{"formula": "Si3C2S2", "sg": "P-4m2", "xc": "DFT-HSE06", "calculated Eg (direct) [eV]": 1.70}